DFT results

Calculations on Al<sub>2</sub>Ti<sub>4</sub>CN (P-6m2) (2 + 2 superlattice) with DFT (PBE) yield a theoretical E<sub>gap</sub> of 0.00 eV.

Calculations on SnZrS<sub>4</sub> (P2/m) with PBE+D3(BJ) yield an atomic volume of 22.3 Å^3/atom.

Calculations on InAlCd<sub>2</sub>Cu<sub>2</sub>Mn<sub>2</sub> (P4mm) (2 + 2 superlattice) with SevenNet-l3i5 (machine-learned potential) yield a ΔH<sub>f</sub> of 0.05 eV/atom.

With DFT (r2SCAN), we obtain for NbZrCN (P4/mmm) (1 + 1 superlattice) an electronic density of states near the Fermi level (within about 0.4 eV) of 0.362 states/eV per atom.

Calculations on a sheet of MoTe2 (two layers, turned 180°, Te over Te) with rev-vdW-DF2 yield a lattice constant a of 3.529 Å, a ⟨d<sub>NN</sub>⟩ of 2.729 Å, a separation of the outermost nuclei along the surface normal of 11.40 Å and a distance between the centres of the two layers of 7.769 Å.

With DFT (PBE), we obtain for Ni<sub>2</sub>PdPt<sub>3</sub>Co<sub>2</sub> (Pmm2) a ρ<sub>calc</sub> of 14.34 g/cm^3, a ⟨d<sub>NN</sub>⟩ of 2.606 Å, a lattice constant a of 3.745 Å, a cell parameter along the b axis of 3.820 Å, a c lattice constant of 7.503 Å and an average distance between Co and its 12 nearest neighbours of 2.668 Å.

Calculations on a 2D sheet of dithallium oxide (two layers, parallel, Tl over Tl) with PBE+D3(BJ) yield a bilayer E<sub>bind</sub> per unit area of 0.258 J m⁻².

With vdW-DF, we obtain for a 2D sheet of VTeSe (remark: doubtful: it includes the strain energy of another functional's geometry) a ΔH<sub>f</sub> of -0.35 eV/atom.

With PW91, we obtain for a 2D sheet of PtClBr (two layers, parallel, Br over Br) (remark: doubtful) a workfunction of 5.35 eV.

Calculations on Al<sub>2</sub>Ga<sub>2</sub>As<sub>3</sub>Sb (C2) with GFN1-xTB (tight binding) yield a bulk modulus B<sub>0</sub> of 61 GPa.

With DFT (LDA), we obtain for In<sub>3</sub>NAs<sub>2</sub> (Imm2) a theoretical E<sub>gap</sub> of 0.00 eV.

Calculations on AlScN<sub>2</sub> (P4/mmm) with DFT (PBEsol) yield a ΔH<sub>f</sub> of -1.54 eV/atom.